Calculated properties

Q: What does G0W0@ωB97X-D3(BJ)//ωB97X-D3(BJ) give for gaseous Fe(OAc)2 (name: bis(acetato)iron) (remark: not checked against measurements)?
A: The electron binding energy of occupied level 7, numbered downward from the highest with degenerate levels taken together is 11.8 eV, the electron binding energy of occupied level 8, numbered downward from the highest with degenerate levels taken together is 12.3 eV, the electron binding energy of occupied level 9, numbered downward from the highest with degenerate levels taken together is 12.5 eV, the electron binding energy of occupied level 10, numbered downward from the highest with degenerate levels taken together is 12.5 eV, the electron binding energy of occupied level 11, numbered downward from the highest with degenerate levels taken together is 13.2 eV and the electron binding energy of occupied level 12, numbered downward from the highest with degenerate levels taken together is 13.3 eV.

Q: What does G0W0@ωB97X-D3(BJ)//ωB97X-D3(BJ) give for gaseous AsMe2(NCO) (name: (isocyanato)dimethylarsine)?
A: The electron binding energy of occupied level 7, numbered downward from the highest with degenerate levels taken together is 15.1 eV, the electron binding energy of occupied level 8, numbered downward from the highest with degenerate levels taken together is 15.6 eV, the electron binding energy of occupied level 9, numbered downward from the highest with degenerate levels taken together is 15.8 eV, the electron binding energy of occupied level 10, numbered downward from the highest with degenerate levels taken together is 17.1 eV and the electron binding energy of occupied level 11, numbered downward from the highest with degenerate levels taken together is 19.8 eV.

Q: What does G0W0@ωB97X-D3(BJ)//ωB97X-D3(BJ) give for gaseous Zn(SMe) (name: (methanethiolato)zinc) (remark: not checked against measurements)?
A: The electron binding energy of occupied level 7, numbered downward from the highest with degenerate levels taken together is 17.2 eV, the electron binding energy of occupied level 8, numbered downward from the highest with degenerate levels taken together is 17.3 eV, the electron binding energy of occupied level 9, numbered downward from the highest with degenerate levels taken together is 19.9 eV and the electron binding energy of occupied level 10, numbered downward from the highest with degenerate levels taken together is 23.8 eV.

Task: estimate the G0W0@ωB97X-D3(BJ)//ωB97X-D3(BJ) result for gaseous FeCl(CO)4 (name: tetracarbonylchloroiron) (remark: not checked against measurements).
Answer: electron binding energy of occupied level 7, numbered downward from the highest with degenerate levels taken together 9.9 eV, electron binding energy of occupied level 8, numbered downward from the highest with degenerate levels taken together 10.5 eV, electron binding energy of occupied level 9, numbered downward from the highest with degenerate levels taken together 10.6 eV, electron binding energy of occupied level 10, numbered downward from the highest with degenerate levels taken together 10.8 eV, electron binding energy of occupied level 11, numbered downward from the highest with degenerate levels taken together 11.0 eV and electron binding energy of occupied level 12, numbered downward from the highest with degenerate levels taken together 11.4 eV

Task: estimate the G0W0@ωB97X-D3(BJ)//ωB97X-D3(BJ) result for gaseous InCl(OMe) (name: chloro(methoxo)indium) (remark: not checked against measurements).
Answer: electron binding energy of occupied level 7, numbered downward from the highest with degenerate levels taken together 13.2 eV, electron binding energy of occupied level 8, numbered downward from the highest with degenerate levels taken together 14.9 eV, electron binding energy of occupied level 9, numbered downward from the highest with degenerate levels taken together 15.4 eV, electron binding energy of occupied level 10, numbered downward from the highest with degenerate levels taken together 15.8 eV, electron binding energy of occupied level 11, numbered downward from the highest with degenerate levels taken together 21.8 eV and electron binding energy of occupied level 12, numbered downward from the highest with degenerate levels taken together 23.9 eV

Q: What does G0W0@ωB97X-D3(BJ)//ωB97X-D3(BJ) give for gaseous BF3(NH3) (name: amminetrifluoroboron)?
A: The electron binding energy of occupied level 7, numbered downward from the highest with degenerate levels taken together is 19.6 eV and the electron binding energy of occupied level 8, numbered downward from the highest with degenerate levels taken together is 19.7 eV.

Task: estimate the G0W0@ωB97X-D3(BJ)//ωB97X-D3(BJ) result for gaseous Co(CO)(NO) (name: carbonyl(nitrosyl)cobalt) (remark: not checked against measurements; spin-contaminated).
Answer: electron binding energy of occupied level 7, numbered downward from the highest with degenerate levels taken together 9.7 eV, electron binding energy of occupied level 8, numbered downward from the highest with degenerate levels taken together 10.1 eV, electron binding energy of occupied level 9, numbered downward from the highest with degenerate levels taken together 10.6 eV, electron binding energy of occupied level 10, numbered downward from the highest with degenerate levels taken together 14.3 eV, electron binding energy of occupied level 11, numbered downward from the highest with degenerate levels taken together 14.4 eV and electron binding energy of occupied level 12, numbered downward from the highest with degenerate levels taken together 15.5 eV

Task: estimate the G0W0@ωB97X-D3(BJ)//ωB97X-D3(BJ) result for gaseous W(CO)2(NH3) (name: amminedicarbonyltungsten) (remark: not checked against measurements).
Answer: electron binding energy of occupied level 7, numbered downward from the highest with degenerate levels taken together 13.4 eV, electron binding energy of occupied level 8, numbered downward from the highest with degenerate levels taken together 13.6 eV, electron binding energy of occupied level 9, numbered downward from the highest with degenerate levels taken together 13.6 eV, electron binding energy of occupied level 10, numbered downward from the highest with degenerate levels taken together 13.9 eV, electron binding energy of occupied level 11, numbered downward from the highest with degenerate levels taken together 14.2 eV and electron binding energy of occupied level 12, numbered downward from the highest with degenerate levels taken together 15.2 eV

Q: What does G0W0@ωB97X-D3(BJ)//ωB97X-D3(BJ) give for gaseous WSCl4 (name: tetrachlorosulfidotungsten) (remark: not checked against measurements)?
A: The electron binding energy of occupied level 7, numbered downward from the highest with degenerate levels taken together is 13.9 eV, the electron binding energy of occupied level 8, numbered downward from the highest with degenerate levels taken together is 14.2 eV, the electron binding energy of occupied level 9, numbered downward from the highest with degenerate levels taken together is 14.6 eV, the electron binding energy of occupied level 10, numbered downward from the highest with degenerate levels taken together is 14.9 eV, the electron binding energy of occupied level 11, numbered downward from the highest with degenerate levels taken together is 22.1 eV and the electron binding energy of occupied level 12, numbered downward from the highest with degenerate levels taken together is 25.0 eV.

Q: What does G0W0@ωB97X-D3(BJ)//ωB97X-D3(BJ) give for gaseous GeFCl3 (name: trichlorofluorogermane) (remark: not checked against measurements)?
A: The electron binding energy of occupied level 7, numbered downward from the highest with degenerate levels taken together is 25.9 eV, the electron binding energy of occupied level 8, numbered downward from the highest with degenerate levels taken together is 27.1 eV and the electron binding energy of occupied level 9, numbered downward from the highest with degenerate levels taken together is 37.0 eV.

Task: estimate the G0W0@ωB97X-D3(BJ)//ωB97X-D3(BJ) result for gaseous Ru(CO)3(py) (name: tricarbonyl(pyridine)ruthenium) (remark: not checked against measurements).
Answer: electron binding energy of occupied level 7, numbered downward from the highest with degenerate levels taken together 13.7 eV, electron binding energy of occupied level 8, numbered downward from the highest with degenerate levels taken together 13.8 eV, electron binding energy of occupied level 9, numbered downward from the highest with degenerate levels taken together 14.5 eV, electron binding energy of occupied level 10, numbered downward from the highest with degenerate levels taken together 14.7 eV, electron binding energy of occupied level 11, numbered downward from the highest with degenerate levels taken together 15.0 eV and electron binding energy of occupied level 12, numbered downward from the highest with degenerate levels taken together 15.0 eV

Task: estimate the G0W0@ωB97X-D3(BJ)//ωB97X-D3(BJ) result for gaseous ZrH2Cl2 (name: dichlorodihydridozirconium) (remark: not checked against measurements).
Answer: electron binding energy of occupied level 7, numbered downward from the highest with degenerate levels taken together 13.7 eV, electron binding energy of occupied level 8, numbered downward from the highest with degenerate levels taken together 24.8 eV and electron binding energy of occupied level 9, numbered downward from the highest with degenerate levels taken together 38.5 eV